{"formula": "α-cristobalite SiO2(101) with 4.9 single silanols per nm²", "case": "N atom (in C7H20HfN3; bonded to H, C and Hf; accepting an H bond from O) of the adsorbed product of the step O-Hf(NEtMe)3* + MeNH2 → O-Hf(NHMe)(NEtMe)2* + HNEtMe (earlier: Hf(NEtMe)4 binds at O-H and loses NEtMe as HNEtMe), coverage 0.61 per nm²", "xc": "HSE06 ΔSCF on r2SCAN+rVV10 geometries", "remark": "its lab check passed, but had no case like this; the product may have lower forms", "N 1s binding energy (referenced to the vacuum level of the adsorbate-free surface, calibrated to one measured line) [eV]": 403.35}
{"formula": "monoclinic HfO2", "sg": "P2_1/c", "case": "B(i), spin magnetic moments of 1 and 0 μB in charge states 0 and -1, respectively", "xc": "HSE06", "remark": "one charge is never the lowest (negative U); such energies were too low in their lab check", "vertical electron photoionization energy of the defect in charge state -1 [eV]": 2.52}